First-principles data

1. ferroelectric LiTaO3, Pb atom occupying a Ta lattice site, 1 in 8: r2SCAN+rVV10 net spin magnetisation per cell 1 μB, largest atomic spin magnetic moment 0.147 μB
2. cubic AuInCr4S8 (F-43m, no. 216), neutral missing S atom (next to 3 Cr and 1 In), 28-atom cell: DFT-r2SCAN net spin magnetisation per cell 24 μB, largest atomic spin magnetic moment 2.972 μB
3. zinc blende CdS, Hf atom occupying a Cd lattice site, 1 in 16: AM05 (remark: doubtful: the moment doesn't fit the electron count, so bands are partly filled on this k-mesh) net spin magnetisation per cell 0.953 μB, largest atomic spin magnetic moment 0.424 μB
4. wurtzite-derived Zn3MoN4, O atom occupying a N lattice site (site 2 of 3), 1 in 16: vdW-DF2 net spin magnetisation per cell 0.919 μB, largest atomic spin magnetic moment 0.309 μB
5. rock salt SnTe, Ir atom occupying a Sn lattice site, 1 in 16: HSE06+SOC (remark: doubtful) net spin magnetisation per cell 0.991 μB, largest atomic spin magnetic moment 0.368 μB
6. triclinic Na2MgH4Se2O10 (P-1, no. 2), Pb atom occupying a Na lattice site, 1 in 4: SCAN+rVV10 net spin magnetisation per cell 1 μB, largest atomic spin magnetic moment 0.390 μB
7. monoclinic K2Hg2SO3Cl4 (P2_1/m, no. 11), neutral antisite S on the Hg sublattice (next to 2 Cl), 24-atom cell: DD-r2SCANH (remark: doubtful: the moment doesn't fit the electron count, so bands are partly filled on this k-mesh) net spin magnetisation per cell 1 μB, largest atomic spin magnetic moment 0.437 μB
8. hexagonal RbBrF2 (P6_3/mmc, no. 194), Te atom occupying a Br lattice site, 1 in 8: TASK net spin magnetisation per cell 1 μB, largest atomic spin magnetic moment 0.490 μB
9. tetragonal Fr2AgAuCl6 (I4/mmm, no. 139), neutral Ag interstitial, 30-atom cell: DFT-r2SCAN (remark: doubtful) net spin magnetisation per cell 1 μB, largest atomic spin magnetic moment 0.297 μB
10. hexagonal Ni2Mo3O8 (P6_3mc, no. 186), neutral missing O atom (next to 3 Mo), 26-atom cell: DFT-r2SCAN net spin magnetisation per cell 8 μB, largest atomic spin magnetic moment 1.665 μB
11. Cs4HBr3 (Cmmm), neutral Br vacancy (site 1 of 2), 32-atom cell: SOGGA net spin magnetisation per cell 1.002 μB, largest atomic spin magnetic moment 0.009 μB
12. Zr3Fe (P4/mmm), Zn substituting for Fe, 1 in 8: DFT (LDA) (remark: doubtful) net spin magnetisation per cell 4.888 μB
13. trigonal CsSrSbBr6 (P312, no. 149), neutral missing Br atom, 27-atom cell: DFT-PBEsol net spin magnetisation per cell 0.999 μB, largest atomic spin magnetic moment 0.321 μB
14. rhombohedral BaMgS2O8 (R-3, no. 148), neutral missing Ba atom, 48-atom cell: DFT (LDA) net spin magnetisation per cell 2 μB, largest atomic spin magnetic moment 0.127 μB
15. trigonal BaZrAs2O8 (P-3, no. 147), Ge atom occupying an As lattice site, 1 in 6: PBEsol+U net spin magnetisation per cell 1 μB, largest atomic spin magnetic moment 0.514 μB
16. hexagonal CdSe, W atom occupying a Cd lattice site, 1 in 18: DFT-HSE06 (remark: doubtful) net spin magnetisation per cell 2 μB, largest atomic spin magnetic moment 1.530 μB
17. scheelite-type BaWO4, Ru atom occupying a W lattice site, 25% Ru: TASK net spin magnetisation per cell 2 μB, largest atomic spin magnetic moment 1.149 μB
18. tetragonal Sr2Sb (I4/mmm, no. 139), Pb atom occupying a Sb lattice site, 1 in 10: DFT-PBEsol net spin magnetisation per cell 0.997 μB, largest atomic spin magnetic moment 0.015 μB
19. laurionite-type BaHOCl, neutral H interstitial, 32-atom cell: DFT-r2SCAN net spin magnetisation per cell 1 μB, largest atomic spin magnetic moment 0.064 μB
20. W3MoSeTe7 (P3m1), neutral W vacancy (site 2 of 3), 36-atom cell: DFT-r2SCAN (remark: doubtful) net spin magnetisation per cell 0.454 μB, largest atomic spin magnetic moment 0.135 μB
21. wolframite-type ScTaO4 (P2/c), Ir substituting for Ta, 12.5% Ir: DFT-r2SCAN net spin magnetisation per cell 2 μB, largest atomic spin magnetic moment 0.931 μB
22. orthorhombic GaAlS3 (Pnma, no. 62), neutral missing Al atom, 40-atom cell: optB86b-vdW (remark: doubtful: the cell, or its vacuum, may be too small for this result) net spin magnetisation per cell 1.002 μB, largest atomic spin magnetic moment 0.130 μB
23. orthorhombic MgAl2O4 (Cmcm, no. 63), Zn atom occupying an Al lattice site, 1 in 20: DFT-PBEsol net spin magnetisation per cell 0.999 μB, largest atomic spin magnetic moment 0.233 μB
24. CoNi2AgAl4 (P4/mmm), neutral Ag vacancy, 32-atom cell: DFT-r2SCAN (remark: doubtful) net spin magnetisation per cell 5.417 μB
25. monoclinic Ta2VO6 (C2/m, no. 12), S atom occupying an O lattice site (next to 1 Ta), 1 in 24: DFT-r2SCAN net spin magnetisation per cell 12 μB, largest atomic spin magnetic moment 2.403 μB
26. rhombohedral Ag2Cr3TaS8 (R-3m, no. 166), neutral antisite Cr on the Ag sublattice, 28-atom cell: r2SCAN+rVV10 net spin magnetisation per cell 23 μB, largest atomic spin magnetic moment 3.601 μB
27. rhombohedral LiSr3IrO6 (R-3c, no. 167), La atom occupying a Sr lattice site, 1 in 12: DFT-r2SCAN net spin magnetisation per cell 7 μB, largest atomic spin magnetic moment 0.865 μB
28. trigonal Cd3Hg3S5Te (P3m1, no. 156), Ga atom occupying a Hg lattice site (site 3 of 3), 1 in 9: DFT-HSE06 (remark: doubtful) net spin magnetisation per cell 0.000 μB, largest atomic spin magnetic moment 0.000 μB
29. BaTiP2S8 (P-3), neutral P vacancy, 36-atom cell: DFT-r2SCAN net spin magnetisation per cell 1 μB, largest atomic spin magnetic moment 0.228 μB
30. trigonal In5GaP2As4 (P3m1, no. 156), neutral antisite In on the P sublattice (next to 4 In), 36-atom cell: r2SCAN+rVV10 (remark: doubtful: the moment doesn't fit the electron count, so bands are partly filled on this k-mesh) net spin magnetisation per cell 1.556 μB, largest atomic spin magnetic moment 0.221 μB
31. trigonal Ba3HfFe2O9 (P-3m1, no. 164), neutral O interstitial, 30-atom cell: DFT-r2SCAN net spin magnetisation per cell 16 μB, largest atomic spin magnetic moment 3.447 μB
32. alpha-cristobalite SiO2 (P4_12_12, no. 92), C atom occupying an O lattice site, 12.5% C: DFT-r2SCAN net spin magnetisation per cell 2 μB, largest atomic spin magnetic moment 1.047 μB